DFT results

Si–C bond cleavage by aqueous F⁻ in the low-k organosilicate cluster model SiF3-CH3, no further explicit waters, etchant at 1 mol/L, associative path / ωB97M-V/C-PCM//B3LYP-D4 (remark: this method missed its lab check; with so few waters the separated reactants lie too high, so the etchant seems too reactive) / Gibbs energy of the reactant complex relative to the separated reactants (25 °C) 14.8 kJ/mol / Gibbs energy of the intermediate relative to the separated reactants (adduct, 25 °C) -85.2 kJ/mol
OH⁻ attack on the germanium model cluster Ge(GeH3)2F-H in water with cleavage of the Ge–H bond, microsolvated by 3 extra waters, 1 mol/L etchant, associative route / ωB97M-V/C-PCM//B3LYP-D4 (remark: this method missed its lab check) / Gibbs energy of the reactant complex relative to the separated reactants (25 °C) 43.5 kJ/mol / Gibbs energy of the first transition state relative to the separated reactants (Ge-O forms and 2 H transfers, 25 °C) 30.2 kJ/mol / Gibbs energy of the first intermediate relative to the separated reactants (adduct, 25 °C) -15.0 kJ/mol / Gibbs energy of the second intermediate relative to the separated reactants (with the bond broken and a new group on the center, 25 °C) 89.5 kJ/mol / Gibbs energy of the third transition state relative to the separated reactants (H transfer, 25 °C) 87.3 kJ/mol / Gibbs energy of the product complex relative to the separated reactants (25 °C) -32.0 kJ/mol
H3PO4 attack on a Si(CH3)2(NH2)-NHSiH3 cluster representing SiCN with Si–N bond rupture in aqueous medium, microsolvated by 3 extra waters, 1 mol/L etchant, associative route / LC-ωPBE-D3(BJ)/SMD//B3LYP-D4 (remark: this method missed its lab check) / Gibbs energy of the reactant complex relative to the separated reactants (25 °C) -21.3 kJ/mol / Gibbs energy of the first transition state relative to the separated reactants (Si-O forms, 25 °C) 9.5 kJ/mol / Gibbs energy of the first intermediate relative to the separated reactants (adduct, 25 °C) -16.9 kJ/mol / Gibbs energy of the second transition state relative to the separated reactants (H transfer, 25 °C) -8.9 kJ/mol / Gibbs energy of the second intermediate relative to the separated reactants (adduct, 25 °C) -41.2 kJ/mol / Gibbs energy of the third transition state relative to the separated reactants (Si-N breaks, 25 °C) -29.4 kJ/mol
aqueous cleavage of the Si-O bond of SiF2-O in the ring SiF2O(SiH2O)3 (a cluster model of SiO2) by OH⁻, microsolvated by 3 extra waters, 1 mol/L etchant, associative route / PBE0-D3(BJ)/SMD//B3LYP-D4 (remark: this method missed its lab check) / Gibbs energy of the reactant complex relative to the separated reactants (25 °C) 34.6 kJ/mol / Gibbs energy of the first transition state relative to the separated reactants (Si-O forms and H transfer, 25 °C) 43.7 kJ/mol / Gibbs energy of the intermediate relative to the separated reactants (adduct, 25 °C) -48.6 kJ/mol / Gibbs energy of the second transition state relative to the separated reactants (Si-O breaks, 25 °C) 8.2 kJ/mol / Gibbs energy of the product complex relative to the separated reactants (25 °C) -41.5 kJ/mol